Simulation summary

Calculations on CoGa₄Al in I4/mcm, No. 140 with r²SCAN+DMFT at 600 K with a fixed double counting, paramagnetic yield a calculated paramagnetic-phase band gap from dynamical mean-field theory of 0.0 eV, a DFT+DMFT mass enhancement factor of 1.09, a γ per formula unit (DMFT) of 6.2 mJ/(mol K²), a largest instantaneous local magnetic moment along one axis from DMFT of 1.34 μ_B and a largest long-time local moment (z component, paramagnetic DMFT) of 0.08 μ_B.
Calculations on TaMoSe₄ in Pmmn, No. 59 with r²SCAN+rVV10 yield a theoretical density of 7.63 g/cm³ and an E_coh of 5.03 eV atom⁻¹.
With r2SCAN, we obtain for the (100) surface of KNa2P in Fm-3m a surface energy per unit area of 0.42 J/m^2.
Calculations on FePdSb₄ in P2₁/c, No. 14 with r²SCAN+rVV10 yield a maximum atomic magnetic moment μ_max of 2.46 μ_B, a spontaneous magnetization of 0.00 T, a Fermi-level spin polarization magnitude of 0.00 % and a magnetic energy difference ΔE = E_other − EFM (lowest-energy other order) of -38 meV per magnetic atom.